Computed values

Formula; Symmetry; Theory; Result
Sn2Cd3S3Se2; Imm2; HSE12; computed band gap 1.44 eV
Zn2Ir2TiScMg2; P-4m2; PBEsol; volume 15.6 Å³ per atom